La2AgSn2, (100) surface slab, approximately 8 Å thick, indexed in the unit cell of the ordered structure | HSE06 | E_vac − EF 2.9 eV